Simulation summary

* VWS2Te2 in P-6m2, substitutional Se on the Te site (Se_{Te}), substitution level 1/8: PBE+D3(BJ) substitutional energy -0.8 eV